| Compound | Symmetry | Case | experiment | Functional | Remark | Result |
|---|---|---|---|---|---|---|
| Zr4N3 | R-3m | on the lattice of Ti4N3 | - | GGA-PBEsol | - | density of states within about 0.2 eV of the Fermi level 0.433 states/eV per atom |
| BiLaNa2S4 | P2/m | - | - | DFT-LDA | - | hole mass (harmonic mean over directions) 0.471 m_e |
| RhV | Pm-3m | - | - | r²SCAN | - | density of states within about 0.2 eV of the Fermi level 1.126 states/eV per atom; mean Fermi velocity 3.324 10⁵ m/s; spin polarisation near the Fermi level 78.04 %; largest spin moment on one atom 1.583 μB |
| 3R-WS2 | R3m | at a pressure of 2 GPa | WS2 (3R, R3m) at ambient pressure: optical gap 2.07 eV | HSE06+D3(BJ) | - | calculated band gap 1.22 eV |
| NiTiAs | P63/mmc | - | - | HSE | - | energy of formation -0.74 eV per atom |
| Mn3HgS2Te2 | R3m | - | - | r2SCAN+rVV10 | not the ground state | net moment 1.87 μB per atom |
| AuTiZr2 | P4/mmm | - | - | HISS | - | bulk modulus 125 GPa |
| ordered Mg0.5Zn0.5PbBr4 | C2/m | ε_[010] = -4.5%, uniaxial | - | PET-MAD-S 1.6+D3(BJ) (machine-learned potential) | without LO-TO splitting | top optical phonon 250 cm⁻¹ |